Computed values

r²SCANh predicts that MgSn$_2$Pb$_2$Se$_5$ (space group Cm) (remark: doubtful: it includes the strain energy of another functional's geometry) has an energy of mixing from MgPb4Se5 and MgSn4Se5 in the C2/m structure of -1.303 meV/atom.
optB88-vdW predicts that MgSnPb$_3$Se$_5$ (space group Cm) (remark: doubtful: it includes the strain energy of another functional's geometry) has an energy of mixing from MgPb4Se5 and MgSn4Se5 in the C2/m structure of -0.021 meV/atom.
SCAN+rVV10 gives MgSn3PbSe5 (space group Cm) (remark: doubtful: it includes the strain energy of another functional's geometry) an energy of mixing from MgPb4Se5 and MgSn4Se5 in the C2/m structure of -0.247 meV/atom.